We ran r2SCAN on Ag2Sr (Imma, orthorhombic) and found that its plasma energy is 4.6 eV, its root mean square Fermi speed is 0.77 ×10⁶ m/s, its coupling weighted logarithmic mean phonon energy is 8.7 meV, its coupling weighted root mean square phonon energy is 10 meV, its lambda times mean square phonon energy is 21 meV² and its phonon energy below which half of lambda lies is 8.4 meV.
We ran r2SCAN on Mo2N (Pmmn, orthorhombic) and found that its plasma energy (a) is 6.0 eV, its plasma energy (b) is 3.5 eV and its plasma energy (c) is 3.0 eV.
When Ag2Ba (P6/mmm, hexagonal) is calculated with r2SCAN, the plasma energy is 4.1 eV, the root mean square Fermi speed is 0.75 ×10⁶ m/s, the coupling weighted logarithmic mean phonon energy is 7.2 meV, the coupling weighted root mean square phonon energy is 8.6 meV, the lambda times mean square phonon energy is 16 meV² and the phonon energy below which half of lambda lies is 7.3 meV.
We ran r2SCAN on Ti2SnC MAX phase (P63/mmc) and found that its plasma energy (a) is 5.2 eV and its plasma energy (c) is 3.3 eV.